When a Zn atom (bonded to 5 O at 1.93 to 2.50 Å) in a-InGaZnO4 obtained at a quenching rate of 270 K ps⁻¹ (quenched sample no. 2, free of defects) is calculated with r2SCAN with semicore states (remark: such values missed their lab check; a learned potential made the glass), the ⁶⁷Zn quadrupole coupling constant (C_Q) is 25.9 MHz.